First-principles data

formula, case, functional, remark, result
reaction Ru(cymene)(tmm)* → Ru(tmm)* + cymene* on Ru(0001) precovered with 1.9 tmm per nm², "1.59 nm² cell, cymene: p-cymene, tmm: trimethylenemethane", harmonic transition-state theory on RPBE//rev-vdW-DF2, "DFT didn't follow the whole path; may be too fast, as any rise to the separated fragments isn't counted; the reactant is unbound in this method, so this means little", log10 of the forward rate coefficient in s⁻¹ at 200 °C -6.7; log10 of the forward rate coefficient in s⁻¹ at 300 °C -3.2; log10 of the forward rate coefficient in s⁻¹ at 400 °C -0.7
reaction H2* + Cl* → HCl* + H* on Si-terminated tetragonal MoSi2(112) precovered with 8.1 Cl per nm², slab cell with a surface area of 1.24 nm², harmonic transition-state theory on RPBE//rev-vdW-DF2, the surface itself rearranges; the layer rearranges into a lower form than its reference; the layer has a lower arrangement that the search missed; may include a further rebuilding of the surface, "log10 k_fwd (s⁻¹ per site, unit coverages) at 200 °C -4.4; log10 k_fwd (s⁻¹ per site, unit coverages) at 300 °C -2.0; log10 k_fwd (s⁻¹ per site, unit coverages) at 400 °C -0.3; lg(k_rev/s⁻¹) at 300 °C, site-normalised, unit coverages -4.7"
the reaction Mo(C6H6)2* + O* → Mo(cyclo[CCHCHCHCHCH])(C6H6)* + OH* on Mo(321) precovered with 10.8 O per nm², 1.67 nm² cell, harmonic transition-state theory on RPBE//rev-vdW-DF2, "includes a transfer of charge that depends on the cell, and is probably overstated; an adsorbed state may be short-lived; it may split as it lands; the barrier may be too high, as the path starts above the reactants' lowest state; may be too fast, as any rise to the separated fragments isn't counted", "log10 k_fwd (s⁻¹ per site, unit coverages) at 200 °C -27.1; log10 k_fwd (s⁻¹ per site, unit coverages) at 300 °C -20.3; log10 k_fwd (s⁻¹ per site, unit coverages) at 400 °C -15.6"
reaction Rh(C2H4)2(acac)* → Rh(CH3C(O)CHC(CH2)O)(C2H4)2* + H* on Rh(211) precovered with 5.6 CH3 per nm², "1.78 nm² cell, acac: acetylacetonate", harmonic transition-state theory on optB88-vdW//rev-vdW-DF2, "the same calculation in rev-vdW-DF2 missed its lab check on clean surfaces' barriers; may be too fast, as any rise to the separated fragments isn't counted", "log10 of the forward rate coefficient in s⁻¹ at 200 °C 5.3; log10 of the forward rate coefficient in s⁻¹ at 300 °C 6.5; log10 of the forward rate coefficient in s⁻¹ at 400 °C 7.4; log10 of the reactive sticking probability at 300 °C, assuming no blocking by the layer -4.7"
reaction Ru(acac)2(CO)2* → Ru(acac)(CO)2* + acac* on Al-terminated RuAl(100) precovered with 1.9 CH3CH(CH2)CH3 per nm², "1.61 nm² cell, acac: acetylacetonate", harmonic transition-state theory on RPBE//rev-vdW-DF2, "may be too fast, as any rise to the separated fragments isn't counted", log10 of the forward rate coefficient in s⁻¹ at 200 °C 13.0; log10 of the forward rate coefficient in s⁻¹ at 300 °C 13.1; log10 of the forward rate coefficient in s⁻¹ at 400 °C 13.1
the reaction CH2CH* → C2H2* + H* on Al-terminated Ni2Al3(10-11), -, harmonic transition-state theory on r2SCAN+rVV10//rev-vdW-DF2, the same calculation in rev-vdW-DF2 missed its lab check on barriers, "log10 of the forward rate coefficient in s⁻¹ at 200 °C 6.6; log10 of the forward rate coefficient in s⁻¹ at 300 °C 7.8; log10 of the forward rate coefficient in s⁻¹ at 400 °C 8.6; lg(k_rev/s⁻¹) at 300 °C, site-normalised, unit coverages 4.3"
removal of the CH3C(O)CHC(CH2)O ligand from adsorbed Ir(CH3C(O)CHC(CH2)O) on Ir(100) to form Ir* + CH3C(O)CHC(CH2)O*, -, harmonic transition-state theory on optB88-vdW//rev-vdW-DF2, "the same calculation in rev-vdW-DF2 missed its lab check on barriers; the barrier may be too low, as DFT didn't follow the whole path", "log10 of the forward rate coefficient in s⁻¹ at 200 °C 5.4; log10 of the forward rate coefficient in s⁻¹ at 300 °C 6.7; log10 of the forward rate coefficient in s⁻¹ at 400 °C 7.6; lg(k_rev/s⁻¹) at 300 °C, site-normalised, unit coverages 8.4"
reaction Si2H6* → 2 SiH3* on Ni/Si-terminated NiSi(111) precovered with 1.9 dmap per nm², "1.54 nm² cell, dmap: 1-dimethylamino-2-propoxide", harmonic transition-state theory on optB88-vdW//rev-vdW-DF2, the same calculation in rev-vdW-DF2 missed its lab check on clean surfaces' barriers; an adsorbed state may be short-lived; the layer has a lower arrangement that the search missed, log10 of the forward rate coefficient in s⁻¹ at 200 °C 6.7; log10 of the forward rate coefficient in s⁻¹ at 300 °C 7.6; log10 of the forward rate coefficient in s⁻¹ at 400 °C 8.3
dissociation of adsorbed cyclo[C(CH3)(SiCl2)CHCHCHCH] into adsorbed cyclo[C(CH3)(SiCl)CHCHCHCH] and adsorbed Cl on the Si-terminated (210) surface of HfSi (cell axes ordered b < c < a), -, harmonic transition-state theory on r2SCAN+rVV10//rev-vdW-DF2, the same calculation in rev-vdW-DF2 missed its lab check on barriers, "log10 of the forward rate coefficient in s⁻¹ at 200 °C 12.7; log10 of the forward rate coefficient in s⁻¹ at 300 °C 13.0; log10 of the forward rate coefficient in s⁻¹ at 400 °C 13.1; lg(k_rev/s⁻¹) at 300 °C, site-normalised, unit coverages 7.1"
"surface reaction SiH3Cl* → SiH2Cl* + H* on CsCl-type RuSi (110), Ru/Si-terminated, carrying 14.4 Si per nm² beforehand", slab cell with a surface area of 0.97 nm², harmonic transition-state theory on RPBE//rev-vdW-DF2, "the reactant is unbound in this method, so this means little", log10 of the forward rate coefficient in s⁻¹ at 200 °C 2.2; log10 of the forward rate coefficient in s⁻¹ at 300 °C 3.8; log10 of the forward rate coefficient in s⁻¹ at 400 °C 4.9
elementary step AlH2(CH3)* → AlH(CH3)* + H* on the Al/Cu-terminated θ-CuAl2(101) surface, -, harmonic transition-state theory on r2SCAN+rVV10//rev-vdW-DF2, the same calculation in rev-vdW-DF2 missed its lab check on barriers, "log10 of the forward rate coefficient in s⁻¹ at 200 °C 12.0; log10 of the forward rate coefficient in s⁻¹ at 300 °C 12.2; log10 of the forward rate coefficient in s⁻¹ at 400 °C 12.3; lg(k_rev/s⁻¹) at 300 °C, site-normalised, unit coverages 9.3; log10 of the reactive uptake coefficient per gas-surface collision at T = 300 °C 0.0"
"elementary step SiH3CH3* → SiH2CH3* + H* on the F-precovered (5.1 per nm²) Si-terminated IrSi(011) surface, axes b < a < c", slab cell with a surface area of 1.57 nm², harmonic transition-state theory on rev-vdW-DF2, this method missed its lab check on clean surfaces' barriers; it may split as it lands, log10 of the forward rate coefficient in s⁻¹ at 200 °C 11.2; log10 of the forward rate coefficient in s⁻¹ at 300 °C 11.3; log10 of the forward rate coefficient in s⁻¹ at 400 °C 11.4
the reaction Pt(cod)* → Pt* + cod* on Pt(111), "cod: 1,5-cyclooctadiene", harmonic transition-state theory on rev-vdW-DF2, this method missed its lab check on barriers; a much lower path may exist; DFT didn't follow the whole path, "log10 of the forward rate coefficient in s⁻¹ at 200 °C -10.5; log10 of the forward rate coefficient in s⁻¹ at 300 °C -6.7; log10 of the forward rate coefficient in s⁻¹ at 400 °C -3.9; lg(k_rev/s⁻¹) at 300 °C, site-normalised, unit coverages 3.9"
the reaction Mo(NH2)(CO)5* → Mo(NH2)(CO)4* + CO* on Mo/N-terminated β-Mo2N(001), -, harmonic transition-state theory on r2SCAN+rVV10//rev-vdW-DF2, "the same calculation in rev-vdW-DF2 missed its lab check on barriers; only an estimate, as no saddle converged", log10 of the forward rate coefficient in s⁻¹ at 200 °C 12.0; log10 of the forward rate coefficient in s⁻¹ at 300 °C 12.1; log10 of the forward rate coefficient in s⁻¹ at 400 °C 12.2
reaction SiCH3* → CH3* + Si* on Sc/Si-terminated ScSi(010) (axes c < a < b), -, harmonic transition-state theory on optB88-vdW//rev-vdW-DF2, the same calculation in rev-vdW-DF2 missed its lab check on barriers, "log10 of the forward rate coefficient in s⁻¹ at 200 °C 8.7; log10 of the forward rate coefficient in s⁻¹ at 300 °C 9.7; log10 of the forward rate coefficient in s⁻¹ at 400 °C 10.3; lg(k_rev/s⁻¹) at 300 °C, site-normalised, unit coverages 5.5"
"surface Al(C2H5)3 splitting into Al(C2H5)2 and C2H5, all adsorbed, on Al/Ni-terminated NiAl(110) precovered with 1.2 iPr-amd per nm²", "1.64 nm² cell, iPr-amd: N,N'-diisopropylacetamidinate", harmonic transition-state theory on rev-vdW-DF2, "this method missed its lab check on clean surfaces' barriers; the layer rearranges into a higher form than its reference, and a lower one may exist; an earlier saddle may be higher; may be too fast, as any rise to the separated fragments isn't counted", log10 of the forward rate coefficient in s⁻¹ at 200 °C 8.7; log10 of the forward rate coefficient in s⁻¹ at 300 °C 9.3; log10 of the forward rate coefficient in s⁻¹ at 400 °C 9.8
"SiH2I2(ads) → SiH2I(ads) + I(ads) on Si-terminated Mo3Si(110), N(CH3)2-precovered at 3.7 nm⁻²", slab cell with a surface area of 1.35 nm², harmonic transition-state theory on optB88-vdW//rev-vdW-DF2, "the same calculation in rev-vdW-DF2 missed its lab check on clean surfaces' barriers; the layer rearranges into a higher form than its reference, and a lower one may exist; the search may have missed a lower arrangement of the layer", "log10 of the forward rate coefficient in s⁻¹ at 200 °C 11.4; log10 of the forward rate coefficient in s⁻¹ at 300 °C 11.6; log10 of the forward rate coefficient in s⁻¹ at 400 °C 11.7; lg(k_rev/s⁻¹) at 300 °C, site-normalised, unit coverages 5.7"
"SiH2I2* → SiHI2* + H* on δ-Ni2Si(100) (axes b < a < c), Ni termination, 22.9 Ni per nm² precoverage", slab cell with a surface area of 1.05 nm², harmonic transition-state theory on RPBE//rev-vdW-DF2, it may split as it lands; the saddle is mainly another motion than the bond's breaking; further bonds break past the saddle, log10 of the forward rate coefficient in s⁻¹ at 200 °C 11.5; log10 of the forward rate coefficient in s⁻¹ at 300 °C 11.7; log10 of the forward rate coefficient in s⁻¹ at 400 °C 11.8
reaction Co(tmeda)Cl2* + SiH3* → Co(tmeda)Cl* + SiH3Cl* on Co/Si-terminated CoSi2(110), tmeda: tetramethylethylenediamine, harmonic transition-state theory on optB88-vdW//rev-vdW-DF2, "the same calculation in rev-vdW-DF2 missed its lab check on barriers; only an estimate, as no saddle converged; further bonds break past the saddle", "log10 k_fwd (s⁻¹ per site, unit coverages) at 200 °C 6.7; log10 k_fwd (s⁻¹ per site, unit coverages) at 300 °C 7.8; log10 k_fwd (s⁻¹ per site, unit coverages) at 400 °C 8.7; lg(k_rev/s⁻¹) at 300 °C, site-normalised, unit coverages 8.5"
the reaction Ta(CH3)3Cl2* + Si* → Ta(CH3)3Cl* + SiCl* on Si-terminated TaSi2(10-12) precovered with 11.8 Si per nm², 1.53 nm² cell, harmonic transition-state theory on optB88-vdW//rev-vdW-DF2, "the same calculation in rev-vdW-DF2 missed its lab check on clean surfaces' barriers; the surface itself rearranges; the saddle has no imaginary mode on a rigid slab; the barrier may be too low, as DFT didn't follow the whole path; DFT didn't follow the whole path; may be too fast, as any rise to the separated fragments isn't counted", "log10 k_fwd (s⁻¹ per site, unit coverages) at 200 °C -2.1; log10 k_fwd (s⁻¹ per site, unit coverages) at 300 °C 0.4; log10 k_fwd (s⁻¹ per site, unit coverages) at 400 °C 2.1"